## KGaTe2 (space group I-42d)
G0W0 with the Wannier-Mott model (from r2SCAN) results
remark: with the binding by the Wannier-Mott model
computed optical bandgap at the G0W0/BSE level: 2.46 eV
lowest direct exciton energy (G0W0+BSE): 2.46 eV